clean Si(100)-p(2×2) with buckled dimers, one impact of a neutral 25 eV Ne atom, normal impact on a slab at 0 K, aimed 0.1 Å away from the topmost Si, with a top Si atom 0.10 Å off the incident axis and another Si, 1.4 Å deep, 1.82 Å off it, taken when the force acting on the projectile is strongest
functional: PBEsol on r2SCAN geometries
remark: not checked against measurements; one trajectory, not a mean
system potential energy measured from that of the unperturbed target and the free projectile: 13.79 eV